TiCu₅ (F-43m), neutral V(Ti) defect, 24-atom supercell, Cu-rich conditions / SevenNet-0 (machine-learned potential) / formation energy 1.61 eV
Nb6AlGa (Pm-3), neutral Nb-on-Ga antisite, 32-atom cell, from the pure elements / r²SCAN / formation energy 0.44 eV
LiCO₂ (P2₁/c), neutral V(O) defect (site 1 of 2), vs. pure elements, 32 atoms/cell / MACE-MPA-0 (machine-learned potential) / formation energy 4.73 eV
TaNbNi (Fmmm), neutral Ta vacancy, 36-atom cell, from the pure elements / MACE-MPA-0 (machine-learned potential) / formation energy 3.13 eV
W3ReS4Se4 (Pmm2), neutral S-on-Se antisite (site 2 of 2), 24-atom cell, from the pure elements / HSE (remark: doubtful: it includes the strain energy of another functional's geometry) / formation energy -0.44 eV
Hf₃Cu₂Zn₉ (C2/m), neutral Zn(Hf) defect (18-fold site), vs. pure elements, 28 atoms/cell / HSE (remark: doubtful: it includes the strain energy of another functional's geometry) / formation energy 0.96 eV
Ba₃Pd₂Ag₇ (C2/m), neutral Pd(Ag) defect (6-fold site), vs. pure elements, 36 atoms/cell / HSE (remark: doubtful: it includes the strain energy of another functional's geometry) / formation energy -1.12 eV
Zr₆CoSe₂ (P31m), neutral Co(Zr) defect (14-fold site), vs. pure elements, 27 atoms/cell / PET-OMat-S (machine-learned potential) / formation energy 1.25 eV
WMoCrC₃ (P3m1), neutral V(Mo) defect, vs. pure elements, 24 atoms/cell / BEEF-vdW (remark: doubtful: it includes the strain energy of another functional's geometry) / formation energy 5.48 eV
Sc₃Sb₂S (P-3m1), neutral Sb(Sc) defect (next to 6 Sb), vs. pure elements, 24 atoms/cell / r²SCAN / formation energy 3.62 eV
Li₂SnI₄ (P-1), neutral Liᵢ defect, vs. pure elements, 35 atoms/cell / HSE (remark: doubtful: it includes the strain energy of another functional's geometry) / formation energy -0.09 eV
PbSnSSe (Cm), neutral S(Sn) defect (site 1 of 2), vs. pure elements, 36 atoms/cell / GGA-PBEsol (remark: doubtful) / formation energy 1.73 eV